Ba2CuZnAl2 (P-6m2); PET-OMAD-S (machine-learned potential); frequency of the lowest Γ-point optical mode (negative values denote imaginary frequencies): 53.88 1/cm
ZnS (P63mc), at 10 GPa; DFT (PBEsol); frequency of the lowest Γ-point optical mode (negative values denote imaginary frequencies): 18.51 1/cm; orientationally averaged electronic relative permittivity ε<sub>r</sub>,∞: 6.111; polarization-averaged long-wavelength refractive index: 2.472; birefringence n<sub>∥</sub> − n<sub>⊥</sub> relative to the optic axis: 0.005; vs measured: ZnS (phase not stated) at ambient pressure: electronic permittivity = 5.13 (single crystal, square of refractive index extrapolated to long wavelength, prism refraction); ZnS (wurtzite, P63mc) at ambient pressure: size of the birefringence = 0.004 (single crystal, at 1400 nm); ZnS (zincblende, F-43m) at ambient pressure: refractive index = 2.25 (at 10600 nm)
monoclinic Ta<sub>2</sub>CuPdAl<sub>2</sub> (#12); DFT (r2SCAN); frequency of the lowest Γ-point optical mode (negative values denote imaginary frequencies): 88.02 1/cm
BeOsSn (I4mm); PET-OMat-S (machine-learned potential); frequency of the lowest Γ-point optical mode (negative values denote imaginary frequencies): 106.2 1/cm